Calculated properties

r²SCAN+rVV10 run on clean anatase-phase TiO2 (101), band of the symmetric Mo-O stretch of O bonded to Mo and Ti (one mode per cell) at the reacting site after the step MoO2Cl* → MoO2* + Cl* (earlier: MoO2Cl2 dissociates at its bond to Cl), A_cell = 1.2 nm² (remark: such values missed their lab check in r2SCAN+rVV10; the product may have lower forms) finished: harmonic wavenumber = 845 cm⁻¹
r2SCAN run on amorphous oxide of Ga and Zn in the atomic ratio 1:1, interstitial H (charge +1) (remark: not checked against measurements; a learned potential made the glass; with the core hole its sign may differ; some sites include a lasting rearrangement of the glass) finished: 1σ scatter of initial-state O 1s core-level binding-energy shifts over 32 sites, each averaged over the O (excluding hydroxyl O) within 4 Å of the defect, with respect to the same atoms in the defect-free structure = 0.09 eV
LAK with a full core hole on r²SCAN geometries run on amorphous oxide of In and Ga in the atomic ratio 1:2, O atom (neighbours Ga at 1.84 Å (which has 4 O), In at 2.07 Å (5 O), In at 2.16 Å (6 O)), pristine, quenched model 7, 1 eV broadening, energies calibrated against the measured ZnO peak (remark: not checked against measurements; a learned potential made the glass) finished: oxygen K-edge photoabsorption cross section at peak 1 of 3 = 0.96 Mb, σ_peak (O K-edge, 2nd of 3 peaks) = 0.83 Mb, oxygen K-edge X-ray absorption cross section at peak 3 of 3 = 0.67 Mb
r²SCAN+rVV10 + harmonic transition-state theory on rescaled rev-vdW-DF2 geometries and vibrations run on inward diffusion of B at the Ni/Si-terminated NiSi(010) surface, axes b < a < c, 1.7 B atoms/nm², from its most stable site on the surface to that up to 2.15 Å deep (remark: not checked against measurements) finished: common logarithm of the first-order rate constant (s⁻¹) at 200 °C = -1.2, common logarithm of the first-order rate constant (s⁻¹) at 300 °C = 1.3, common logarithm of the first-order rate constant (s⁻¹) at 400 °C = 3.0
TASK on r²SCAN+rVV10 geometries run on zero-bias junction of FE Hf0.5Zr0.5O2(001) (Pca2_1) with O-terminated RuO2(100) on both sides, 8 cation planes thick, ordered alloy, rutile RuO2 strained to fit the film, abrupt single-domain model, polarization counted from cubic fluorite, with 1/2 H added for each outermost cation at its top interface, polarized away from the top interface (remark: not checked against measurements; sensitive to spin) finished: internal electric field along the film normal (positive along the polarization) = -6.9 MV/cm
optB88-vdW//rev-vdW-DF2 run on reaction HCl* → Cl* + H* on Si-terminated NbSi2(10-12) precovered with 13.7 O per nm², lateral cell area: 1.53 nm² (remark: the same calculation in rev-vdW-DF2 missed its lab check on clean surfaces' barriers; the layer has a lower arrangement that the search missed; the surface itself rearranges; counts from the reactant's rearranged layer; the top may be too high, as its layer is in a higher form than the reactant's; may include a further rebuilding of the surface; a lower path, on which other bonds change too, may exist; any barrier to entering the layer is left out; no saddle, as the path falls straight to the products) finished: highest energy on the proposed pathway, relative to the vapor-phase reactant = -0.27 eV
LAK on r²SCAN geometries run on amorphous oxide of In and Ga in the atomic ratio 1:1, O atom (bonded to 4 In; 3.09 Å from the defect) at an O vacancy holding two H (charge 0; as two H on metals; the missing O was bonded to 2 In and 1 Ga; nearest metals Ga at 1.7 Å, In at 2.2 Å, In at 2.2 Å, In at 3.6 Å and Ga at 3.7 Å) (remark: such values missed their lab check; a learned potential made the glass) finished: C_Q(¹⁷O) = -1.93 MHz
RPBE ΔSCF on r²SCAN+rVV10 geometries run on clean Rh(111) surface, C atom (in C3H9Si; bonded to 3 H and Si; one of 3 alike) of the adsorbed product of the step SiMe3(NMe2) → SiMe3* + NMe2*, coverage 1.01 × 10¹⁴ cm⁻² (remark: its lab check passed, but had no case like this; the product may have lower forms) finished: C 1s core-level binding energy relative to E_F (calibrated against one experimental peak) = 283.33 eV
a mean-field microkinetic model on RPBE//rev-vdW-DF2 (worse than guessing on published processes) run on thermal ALD of RhAl on Al/Rh-terminated RhAl(110) from [RhCl(PF3)2]2, then Al(CH3)3, doses: 10 Pa for 2 s then 100 Pa for 10 s, with 5 s purges (remark: this model missed its lab check; growth from the precursor alone may be false; saturation is unsure, as dense layers rebuild the surface; self-limited growth, off the film's composition, with solid C favoured) finished: net Rh gain per ALD cycle at a substrate temperature of 200 °C = 9.8 atoms/nm², net Al gain per ALD cycle at a substrate temperature of 300 °C = 0.083 atoms/nm², net Rh gain per ALD cycle at a substrate temperature of 300 °C = 10 atoms/nm²
RPBE//rev-vdW-DF2 run on reaction MoCp2Cl2* + H* → MoCpCl2* + CpH* on Mo(110) precovered with 11.4 H per nm², lateral cell area: 1.75 nm² (remark: the clean surface was searched harder than the layer; only an estimate, as no saddle converged; it binds differently on the clean surface; the clean surface's cell may differ in width; the clean surface's value is doubtful) finished: transition-state energy relative to that on the clean surface, both referenced to the gas phase = 0.76 eV
PBE0-D3(BJ) on r²SCAN+rVV10 geometries run on amorphous InGaZnO4 network, reaction Zn-O + HBr → Zn-Br + H-O of one molecule with one Zn-O bond, a single bond of length 1.92 Å selected for low TS energy, target Zn bound to 4 O, departing O bound to 2 Ga plus 1 Zn at 122° and 123° from the bond (remark: the same calculation in r2SCAN+rVV10 missed its lab check on reaction energies; a learned potential made the glass; other bonds change too; the search is unsure in glasses with a metal; the molecule falls apart with no barrier; the attacked bond doesn't fully break; includes a lasting rearrangement of the glass) finished: E(product) − E(empty glass) − E(free molecule) = -0.51 eV
rev-vdW-DF2//r²SCAN+rVV10 run on H-covered ZrN(100) at a coverage of 9.5 H atoms/nm², starting from the clean surface, reaction H(g) → H(surface), A = 0.84 nm² per surface cell (remark: not checked against measurements) finished: integral reaction energy at this coverage, averaged from zero coverage = -2.43 eV